Calculated properties

We ran r²SCAN+rVV10 on Ru4Zn3NiP4 (P-43m) and found that its calculated VBM–CBM gap is 0.00 eV. When ScZrZn2 (P4/mmm) is calculated with HSE06 hybrid DFT, the calculated VBM–CBM gap is 0.00 eV. When tetragonal Ta8Ga (I4/mmm, no. 139) is calculated with HSE06 hybrid DFT, the calculated VBM–CBM gap is 0.00 eV. We ran HSE06 hybrid DFT on orthorhombic TiAlNb2O8 (C222, no. 21) (remark: doubtful: the run may have ended in a false, metastable or unconverged electronic or spin state) and found that its calculated VBM–CBM gap is 0.00 eV.